Computed values

Within PBE+U, the (110) surface of chalcopyrite CuGaSe2 (space group I-42d) (10.0 Å film) is found to have an ionization energy of 5.7 eV.

A sheet of Hf2ZrSe3Te3 (space group Cm) (1 layer) was studied in optB88-vdW, where its work function Φ equals 5.1 eV.

Within PBE, a carbon-for-nitrogen substitution (CN) (next to 2 Hf, 2 Ti and 2 Zr) in orthorhombic ordered Hf₀.₂₅Zr₀.₅Ti₀.₂₅N (space group Cmmm, orthorhombic) (doped with 6.25% carbon) is found to have a N(E) within ~0.4 eV of EF of 0.369 states/eV per atom.

Within r2SCAN, LiPd6Cd (space group P4/mmm) is found to have an average volume per atom of 15 Å³/atom.

Within LAK, SnSi5Ge6 (space group Pm) (remark: doubtful: it includes the strain energy of another functional's geometry) is found to have an E_form of 0.1 eV atom⁻¹.

A lead-for-indium substitution (PbIn) (next to 1 In and 3 Te) in trigonal ordered In₀.₅Ga₀.₅S₀.₂₅Te₀.₇₅ (space group P3m1, trigonal) (1/8 substitution) was studied in rev-vdW-DF2 (remark: doubtful: the moment doesn't fit the electron count, so bands are partly filled on this k-mesh), where its calculated gap between the highest occupied and lowest unoccupied levels equals 0.000 eV.

A sheet of FeCoSeTe (space group Pmm2) (3 layers) was studied in rev-vdW-DF2 (remark: doubtful), where its energy of cleavage equals 0.4 J m-2.

Within PBEsol, hexagonal C2 N1 Zr3 (space group P6₃22, hexagonal) is found to have a lattice constant a of 5.617 Å, a lattice parameter c of 5.450 Å, a ρ_calc of 6.950 g/cm³, an average nearest-neighbor distance ⟨dNN⟩ of 2.311 Å and a shortest interatomic contact of 2.305 Å.